Calculations on the metathesis reaction SiF₂(CH₂CH₃)₂ + Zn(C₂H₅)₂ → SiF(CH₂CH₃)₃ + Zn(C₂H₅)F in the gas phase with transition-state theory with Eckart tunneling on PW6B95-D3(BJ)//ωB97X-D3(BJ) (remark: not checked against measurements) yield a log10 of the rate constant in cm³ molecule⁻¹ s⁻¹ (100 °C, high-pressure limit) of -31.1, a log10 of the rate constant in cm³ molecule⁻¹ s⁻¹ (200 °C, high-pressure limit) of -28.0, a log10 of the rate constant in cm³ molecule⁻¹ s⁻¹ (300 °C, high-pressure limit) of -26.0 and a log10 of the rate constant in cm³ molecule⁻¹ s⁻¹ (400 °C, high-pressure limit) of -24.5.
With transition-state theory with Eckart tunneling on ωB97M-V//ωB97X-D3(BJ), we obtain for the metathesis reaction SiF₄ + SiH₂I₂ → SiF₃I + SiH₂FI in the gas phase (remark: not checked against measurements) a log10 of the rate constant in cm³ molecule⁻¹ s⁻¹ (100 °C, high-pressure limit) of -37.2, a log10 of the rate constant in cm³ molecule⁻¹ s⁻¹ (200 °C, high-pressure limit) of -32.3, a log10 of the rate constant in cm³ molecule⁻¹ s⁻¹ (300 °C, high-pressure limit) of -29.1 and a log10 of the rate constant in cm³ molecule⁻¹ s⁻¹ (400 °C, high-pressure limit) of -26.8.